Simulation summary

Calculations on a Zr atom (in C4H13N2OZr; bonded to O and 2 N, and to 2 O of the surface) of the adsorbed product of the step O-Zr(NMe2)3* + H2O → O-Zr(NMe2)2(OH)* + HNMe2 (earlier: Zr(NMe2)4 binds at O-H and loses NMe2 as HNMe2) on non-crystalline InGaZnO4 carrying 6.9 OH per nm² of surface (surface coverage 0.86 nm⁻²) with r2SCAN+rVV10 (remark: one small patch, and a learned potential made the glass; the surface is metastable, as it has a lower form; the product may have lower forms) yield a Zr–O bond length of 2.06 Å, a d_min(Zr–N) of 2.07 Å, a largest bond length d(Zr–N) of 2.30 Å, a minimum Zr–O bond distance to the substrate of 1.93 Å, a Zr-O bond length to surface (max) of 2.16 Å and a vertical offset Δz from the highest non-H atom of the pre-adsorption surface of 0.1 Å.
With r2SCAN+rVV10, we obtain for a Zr atom (in C7H12NOZr; bonded to O, N and 5 C, and to 3 O of the surface) of the adsorbed product of the step O-Zr(C5H5)(NMe2)2* + H2O → O-Zr(C5H5)(NMe2)(OH)* + HNMe2 (earlier: ZrCp(NMe2)3 binds at O-H and loses NMe2 as HNMe2) on hydroxylated hexagonal La2O3(0001) surface at a coverage of 10.0 OH nm⁻² (surface coverage 0.83 nm⁻²) (remark: one of several forms of this termination; the surface is metastable, as it has a lower form; the product may have lower forms) a Zr–O bond length of 2.13 Å, a Zr–N bond length of 2.25 Å, a d_min(Zr–C) of 2.65 Å, a largest bond length d(Zr–C) of 2.67 Å, a minimum Zr–O bond distance to the substrate of 1.98 Å and a Zr-O bond length to surface (max) of 2.32 Å.